Formula, Space group, Method, Result
Bi3TiO7, "C222_1, no. 20", r2SCAN, mean net atomic charge of Bi from Bader analysis 2.05 e; mean net atomic charge of Ti from Bader analysis 2.34 e; mean net atomic charge of O from Bader analysis -1.21 e
BaCr2S4, "Pmmn, no. 59", r2SCAN, mean net atomic charge of Ba from Bader analysis 1.51 e; mean net atomic charge of Cr from Bader analysis 1.42 e; mean net atomic charge of S from Bader analysis -1.09 e